| Crystal | Space group | Functional | E_f [eV/atom] |
|---|---|---|---|
| Sc4CoPd3Bi4 | P-43m | r²SCAN+rVV10 | -0.78 |
| ZrAs2Se5 | C2/m | r²SCAN+rVV10 | -0.65 |